Calculations on an O atom (bonded to 2 Ga and 1 Zn; 3.65 Å from the defect) at an O vacancy (charge +2; the missing O was bonded to 2 Ga and 1 Zn; nearest metals Zn at 1.9 Å, Ga at 2.1 Å, Ga at 2.7 Å, In at 3.6 Å and Ga at 3.8 Å) in a-InGaZnO$_{4}$ with r²SCAN (remark: such values missed their lab check; a learned potential made the glass; includes a lasting rearrangement of the glass) yield a quadrupole coupling C_Q of ¹⁷O of 5.07 MHz and a field-gradient asymmetry η of 0.41.